Calculated properties

According to HSE06 ΔSCF on r2SCAN+rVV10 geometries, a B atom (bonded to 3 F, and to O of the surface) of intact adsorbed BF3 on hydroxylated wurtzite ZnO(0001) surface with 5.6 OH per nm² in bridge sites (at a coverage of 0.92/nm²) (remark: its lab check passed, but had no case like this; the slab has an unscreened polarization field; the slab's own field lowers the top's lines by roughly 0.2 eV against the substrate's; a bond of the surface opens) has a binding energy Eb of the boron 1s level with respect to the vacuum level of the surface without adsorbates (calibrated to one measured line) of 197.12 eV.

At the RPBE ΔSCF on r2SCAN+rVV10 geometries level, a B atom (in BH2; bonded to 2 H, and to N and Ti of the surface) of the adsorbed product of the step BH3 → BH2* + H* on bare TiN(100) (coverage 0.86 per nm²) (remark: its lab check passed, but had no case like this; the product may have lower forms) shows a B 1s BE (vs. EF, one-point calibration to experiment) of 189.23 eV.